According to r2SCAN+rVV10, the reaction 1/2 F2(g) → F(surface) on bare Ag(100) following fluorine adsorption, 12.0 × 10¹⁴ cm⁻² F added (simulation cell with a 1.33 nm² cross-section parallel to the surface) (remark: this method missed its lab check; a rebuilt layer, which a real surface needn't reach) has an integral reaction energy at this coverage, averaged from zero coverage of -2.72 eV and a mean energy change of the reaction on going from 9.0 nm⁻² to this coverage of -2.34 eV.
According to optB88-vdW//rev-vdW-DF2, Ti(C6H6)(ads) on the mixed Si–Ti termination of C54-TiSi2(131) (unit cell edges a < b < c) (remark: the same calculation in rev-vdW-DF2 missed its lab check) has a formation energy E_f with respect to solid titanium and gaseous CH4 and H2 of 4.20 eV.